N12 predicts that a Pt dopant on a Ta site in Ba2LaO6Ta (R-3, no. 148) (1 in 4) has a calculated largest energy gap near the Fermi level of 2.710 eV and a calculated occupied-unoccupied gap of 0.000 eV.
HISS gives an Ir dopant on a Zn site in zinc telluride (F-43m, no. 216) (1 in 16) a calculated largest energy gap near the Fermi level of 1.565 eV, a calculated occupied-unoccupied gap of 1.565 eV, a M_tot per cell of 3 μB and a largest single-site spin moment (m_max) of 1.735 μB. Experiment gives undoped ZnTe (F-43m) a band gap of 2.26 eV (298 K).
r2SCAN+D3(BJ) gives O1-nickel dioxide a calculated largest energy gap near the Fermi level of 1.198 eV and a calculated occupied-unoccupied gap of 1.198 eV.
HSE12 gives cadmium silicon phosphide chalcopyrite a calculated largest energy gap near the Fermi level of 2.250 eV and a calculated occupied-unoccupied gap of 2.250 eV. Experimentally, it has a band gap of 2.2 eV.